First-principles data

Formula; Space group; System; Method; Remark; Result
ordered Hf0.5Zr0.5O2; P-1, triclinic; Cd-for-Zr substitution (Cd_Zr), ordered alloy, elemental reference states for all atomic chemical potentials; rev-vdW-DF2 with HSE06 band edges; not checked against measurements; "formation energy for E_F in the middle of the band gap 7.94 eV; stable charge state q at midgap E_F -2 e"
luzonite Ga0.75Al0.25As; -; Sb-for-Ga substitution (Sb_Ga), ordered alloy, elemental reference states for all atomic chemical potentials; rev-vdW-DF2 with HSE06 band edges; not checked against measurements; "formation energy for E_F in the middle of the band gap 2.38 eV; stable charge state q at midgap E_F 1 e"
In4AsP3; P-43m; interstitial Ar, an ordered alloy, with the pure elements as reservoirs; rev-vdW-DF2 with HSE06 band edges; "a lower state may be missing; not checked against measurements"; "formation energy for E_F in the middle of the band gap 3.42 eV; stable charge state q at midgap E_F 0.00 e"
2H-MoSe2; P63/mmc; Ce on Mo's site, with the pure elements as reservoirs; HSE06; "a hybrid suits this metal reservoir poorly; not checked against measurements"; "formation energy for E_F in the middle of the band gap -0.56 eV; stable charge state q at midgap E_F -2 e; formation energy at the VBM for charge state 0 -0.01 eV; formation energy at the VBM for charge state -1 0.16 eV; formation energy at the VBM for charge state -2 0.86 eV"
wurtzite CdSe; P63mc; Au on Cd's site, with the pure elements as reservoirs; HSE06; not checked against measurements; "formation energy for E_F in the middle of the band gap 2.46 eV; stable charge state q at midgap E_F -1 e; formation energy at the VBM for charge state 0 2.56 eV; formation energy at the VBM for charge state -1 3.25 eV"
ordered AlSb0.5As0.5; P-4m2, tetragonal; B-for-Al substitution (B_Al), ordered alloy, elemental reference states for all atomic chemical potentials; r2SCAN+rVV10 with HSE06 band edges; not checked against measurements; "formation energy for E_F in the middle of the band gap 2.13 eV; stable charge state q at midgap E_F 0.00 e"
InAl3P4; P-43m; Mo on In's site, an ordered alloy, with the pure elements as reservoirs; HSE06; "a hybrid suits this metal reservoir poorly; not checked against measurements"; "formation energy for E_F in the middle of the band gap 2.11 eV; stable charge state q at midgap E_F 1 e; formation energy at the VBM for charge state +1 0.91 eV; formation energy at the VBM for charge state 0 2.27 eV; formation energy at the VBM for charge state -1 4.16 eV"
rhombohedral bismuth selenide; R-3m, rhombohedral; Cl-for-Se substitution (Cl_Se), at the 6c position, 3 × Bi at ⟨d⟩ = 2.85 Å, Δμ = 0 for every species exchanged, relative to its elemental phase; HSE06; not checked against measurements; "formation energy for E_F in the middle of the band gap -0.86 eV; stable charge state q at midgap E_F 1 e; formation energy at the VBM for charge state +1 -1.28 eV"
rhombohedral barium titanate; -; Mn-for-Ti substitution (Mn_Ti), using elemental reference phases for the atomic chemical potentials; rev-vdW-DF2 with HSE06 band edges; not checked against measurements; "formation energy for E_F in the middle of the band gap 4.50 eV; stable charge state q at midgap E_F 0.00 e"
MgZn7Se8; F-43m; Cd on Zn's site, an ordered alloy, on the 4b site with 4 Se neighbours at a mean 2.47 Å, with the pure elements as reservoirs; HSE06; not checked against measurements; "formation energy for E_F in the middle of the band gap 0.37 eV; stable charge state q at midgap E_F 0.00 e; formation energy at the VBM for charge state 0 0.37 eV"
zircon (ZrSiO4); -; interstitial Ti (Ti_i), using elemental reference phases for the atomic chemical potentials; HSE06; "a lower state may be missing; a hybrid suits this metal reservoir poorly; not checked against measurements"; "formation energy for E_F in the middle of the band gap 0.55 eV; stable charge state q at midgap E_F 3 e; formation energy at the VBM for charge state +4 -11.17 eV; formation energy at the VBM for charge state +3 -9.14 eV; formation energy at the VBM for charge state +2 -5.78 eV; formation energy at the VBM for charge state +1 -1.21 eV"
orthorhombic strontium bismuth tantalate; Cmc21, orthorhombic; Ba-for-Ta substitution (Ba_Ta), using elemental reference phases for the atomic chemical potentials; HSE06; "a hybrid suits this metal reservoir poorly; not checked against measurements"; "formation energy for E_F in the middle of the band gap 7.55 eV; stable charge state q at midgap E_F -3 e; formation energy at the VBM for charge state +1 7.05 eV; formation energy at the VBM for charge state -1 9.45 eV; formation energy at the VBM for charge state -3 13.18 eV"
BiSbTe3; P2/m, monoclinic; Ge-for-Te substitution (Ge_Te), ordered alloy, 2n site, 1 Sb + 2 Bi nearest neighbours at a mean 3.04 Å, elemental reservoirs; HSE06; "an unsure finite-size correction; not checked against measurements"; "formation energy for E_F in the middle of the band gap 1.39 eV; stable charge state q at midgap E_F -2 e; formation energy at the VBM for charge state 0 1.72 eV; formation energy at the VBM for charge state -2 2.02 eV"
ordered ZnSe0.25S0.75; P-43m, cubic; Na-for-Zn substitution (Na_Zn), ordered alloy, elemental reference states for all atomic chemical potentials; HSE06; "a lower state may be missing; not checked against measurements"; "formation energy for E_F in the middle of the band gap 0.66 eV; stable charge state q at midgap E_F -1 e; formation energy at the VBM for charge state -1 2.18 eV"
ordered Sc0.125Al0.875N; Cm, monoclinic; Ag-for-Al substitution (Ag_Al), ordered alloy, Wyckoff position 2a, coordinated by 4 N at an average distance of 1.91 Å, chemical potentials referenced to the elemental phases; rev-vdW-DF2 with HSE06 band edges; not checked against measurements; "formation energy for E_F in the middle of the band gap 6.38 eV; stable charge state q at midgap E_F -2 e"
ordered AlSb0.125As0.875; F-43m, cubic; Ir-for-Al substitution (Ir_Al), ordered alloy, 16e site, 3As+1Sb neighbours, mean bond 2.49 Å, μ_i set to the pure elemental phases; HSE06; "a hybrid suits this metal reservoir poorly; not checked against measurements"; "formation energy for E_F in the middle of the band gap 2.54 eV; stable charge state q at midgap E_F 0.00 e; formation energy at the VBM for charge state +2 1.79 eV; formation energy at the VBM for charge state +1 1.92 eV; formation energy at the VBM for charge state 0 2.54 eV; formation energy at the VBM for charge state -1 3.81 eV"
ordered Mg0.25Zn0.75Se; P-43m, cubic; Be-for-Mg substitution (Be_Mg), ordered alloy, elemental reference states for all atomic chemical potentials; rev-vdW-DF2 with HSE06 band edges; not checked against measurements; "formation energy for E_F in the middle of the band gap 0.87 eV; stable charge state q at midgap E_F 0.00 e"
alpha-arsenic triselenide; -; interstitial Pt (Pt_i), under the most favourable growth conditions for the dopant, Δμ_Pt = -1.24 eV relative to the elemental phase; r2SCAN+rVV10 with HSE06 band edges; "a lower state may be missing; not checked against measurements"; formation energy for E_F in the middle of the band gap 1.74 eV
cristobalite-like germanium diselenide; I-42d, tetragonal; Ru-for-Ge substitution (Ru_Ge), using elemental reference phases for the atomic chemical potentials; HSE06; "a hybrid suits this metal reservoir poorly; not checked against measurements"; "formation energy for E_F in the middle of the band gap 1.27 eV; stable charge state q at midgap E_F 0.00 e; formation energy at the VBM for charge state +1 0.74 eV; formation energy at the VBM for charge state 0 1.27 eV; formation energy at the VBM for charge state -3 6.90 eV"
zinc-blende CdS; F-43m; Bi on S's site, with the pure elements as reservoirs; HSE06; not checked against measurements; "formation energy for E_F in the middle of the band gap 3.33 eV; stable charge state q at midgap E_F 0.00 e; formation energy at the VBM for charge state +3 1.44 eV; formation energy at the VBM for charge state +1 2.37 eV; formation energy at the VBM for charge state 0 3.33 eV; formation energy at the VBM for charge state -1 4.85 eV"
InAlP2; P-4m2; Ce on In's site, with the pure elements as reservoirs; r2SCAN with HSE06 band edges; not checked against measurements; "formation energy for E_F in the middle of the band gap -0.50 eV; stable charge state q at midgap E_F 0.00 e"
Ga3AlP4; P-43m; Mg on Al's site, an ordered alloy, with the pure elements as reservoirs; r2SCAN with HSE06 band edges; not checked against measurements; "formation energy for E_F in the middle of the band gap 0.61 eV; stable charge state q at midgap E_F -1 e"
zinc oxide; -; B-for-O substitution (B_O), using elemental reference phases for the atomic chemical potentials; r2SCAN with HSE06 band edges; "an unsure finite-size correction; not checked against measurements"; "formation energy for E_F in the middle of the band gap 2.71 eV; stable charge state q at midgap E_F 3 e"
ordered GeSe0.25S0.75; P-1, triclinic; Cr-for-Ge substitution (Cr_Ge), chemically ordered alloy, 2i position bonded to 2 sulfur and 1 selenium atoms at 2.48 Å on average, referenced to the pure elemental phases; rev-vdW-DF2 with HSE06 band edges; not checked against measurements; "formation energy for E_F in the middle of the band gap 0.44 eV; stable charge state q at midgap E_F 0.00 e"
rhombohedral Bi2Te3; R-3m; interstitial K, with the pure elements as reservoirs; HSE06; "a lower state may be missing; not checked against measurements"; "formation energy for E_F in the middle of the band gap -0.58 eV; stable charge state q at midgap E_F 1 e; formation energy at the VBM for charge state +1 -1.02 eV"
cadmium telluride; -; I-for-Te substitution (I_Te), using elemental reference phases for the atomic chemical potentials; r2SCAN+rVV10 with HSE06 band edges; not checked against measurements; "formation energy for E_F in the middle of the band gap -0.01 eV; stable charge state q at midgap E_F 1 e"
rhombohedral antimony telluride; R-3m, rhombohedral; Ba-for-Sb substitution (Ba_Sb), using elemental reference phases for the atomic chemical potentials; rev-vdW-DF2 with HSE06 band edges; "an unsure finite-size correction; not checked against measurements"; "formation energy for E_F in the middle of the band gap -2.69 eV; stable charge state q at midgap E_F -1 e"
ordered Ga0.875Al0.125As; F-43m, cubic; Se-for-As substitution (Se_As), ordered alloy, 16e site, 1Al+3Ga neighbours, mean bond 2.45 Å, μ_i set to the pure elemental phases; r2SCAN with HSE06 band edges; not checked against measurements; "formation energy for E_F in the middle of the band gap -0.15 eV; stable charge state q at midgap E_F 1 e"
rock-salt PbSe; Fm-3m; Sr on Pb's site, with the pure elements as reservoirs; r2SCAN+rVV10 with HSE06 band edges; not checked against measurements; "formation energy for E_F in the middle of the band gap -3.33 eV; stable charge state q at midgap E_F 0.00 e"
Mg3CdTe4; P-43m; interstitial Pt, an ordered alloy, with the pure elements as reservoirs; HSE06; "a lower state may be missing; a hybrid suits this metal reservoir poorly; not checked against measurements"; "formation energy for E_F in the middle of the band gap 0.87 eV; stable charge state q at midgap E_F 0.00 e; formation energy at the VBM for charge state +2 0.18 eV; formation energy at the VBM for charge state +1 0.23 eV; formation energy at the VBM for charge state 0 0.87 eV"
wurtzite BeO; P63mc; Au on Be's site, with the pure elements as reservoirs; HSE06; not checked against measurements; "formation energy for E_F in the middle of the band gap 9.64 eV; stable charge state q at midgap E_F -1 e; formation energy at the VBM for charge state +2 7.71 eV; formation energy at the VBM for charge state +1 8.51 eV; formation energy at the VBM for charge state 0 11.05 eV; formation energy at the VBM for charge state -1 14.43 eV"
Al4Sb3As; P-43m; interstitial Co, an ordered alloy, with the pure elements as reservoirs; rev-vdW-DF2 with HSE06 band edges; "a lower state may be missing; not checked against measurements"; "formation energy for E_F in the middle of the band gap 1.65 eV; stable charge state q at midgap E_F 1 e"